First-principles data

compound, space group, system, functional, DOS within ~0.2 eV of EF [states/eV per atom], spin polarisation near the Fermi level [%], largest local magnetic moment (spin contribution) [μB]
RuZrSr2O6, "I4/m, no. 87", "uniaxial [100] strain of +3.6%, laterally clamped", AM05, 0.288, -79.68, 1.302